Calculated properties

At the HISS level, interstitial Ga near the interface of amorphous HfO2 on amorphous In3GaZn2O8 (3.5 Å into the amorphous HfO2 from interface 1, bonded to 5 O at charge +3, bonded to 1 Hf + 3 O at charge +1) (remark: one site in one model; a metastable level in HSE06; not converged with the cell's size; the same calculation in HSE06 missed its lab check) shows a (+2/+1) charge transition level above the VBM of amorphous In$_{3}$GaZn$_{2}$O$_{8}$ of 2.84 eV.